First-principles data

Q: What does r2SCAN give for the Cu2ZnIn2S5 (010) surface in Cm, no. 8 (slab: large)?
A: The CO adsorption energy (r2SCAN) is -0.70 eV.

Q: What does r2SCAN give for the (011) surface of Pt3Si in Pnma?
A: The CO adsorption energy (r2SCAN) is -1.834 eV.

Q: What does r2SCAN give for the MnP-type PtGe (210) surface (slab: large)?
A: The CO adsorption energy (r2SCAN) is -1.306 eV.

Q: What does r2SCAN give for the TaNi2Al5 (114) surface in I4/mmm, no. 139?
A: The CO adsorption energy (r2SCAN) is -2.02 eV.